compound  symmetry  case  method  remark  result
tetragonal Pt<sub>2</sub>Ni<sub>3</sub>Cu  P4/mmm, no. 123  -  r²SCAN  doubtful  volume 12 Å³/atom
orthorhombic V<sub>5</sub>Au  Cmmm, no. 65  -  MACE-MPA-0 (machine-learned potential)  -  formation energy 0.0 eV/atom
Sr3PbTe4  P4/mmm  (110) surface, 6.6 Å film  HSE  -  computed band gap 2.4 eV
orthorhombic TiSe  Pnma, no. 62  -  mTASK  -  density of states within about 0.2 eV of the Fermi level 0.451 states/eV per atom
monoclinic Y<sub>2</sub>Cr<sub>2</sub>CSi<sub>2</sub>  C2/m, no. 12  neutral antisite chromium on the yttrium sublattice, cell size N<sub>atoms</sub> = 28  r²SCAN  doubtful: the cells may be in different spin or electronic states, so their differences needn't come from the stated change  density of states within about 0.4 eV of the Fermi level 0.441 states/eV per atom
tetragonal ZrTaCoSi<sub>2</sub>  I-4m2, no. 119  -  r²SCAN  -  density of states within about 0.2 eV of the Fermi level 0.484 states/eV per atom; spin polarisation near the Fermi level 5.32 %; shear modulus (Hill average) 64.38 GPa; Young's modulus (Hill average) 171.1 GPa; elastic constant C11 219.0 GPa; elastic constant C12 139.0 GPa
hexagonal PtAu<sub>3</sub> (11-20) surface  P-6m2, no. 187  4.2 Å thick film  HISS  doubtful: it includes the strain energy of another functional's geometry  surface energy 1.3 J/m2
orthorhombic Si<sub>2</sub>N<sub>2</sub>O  Cmc2<sub>1</sub>, no. 36  gold substitutional on silicon, 1 in every 16 substituted  GGA-PBEsol  -  net spin moment of the cell 1 μB; largest spin moment on one atom 0.225 μB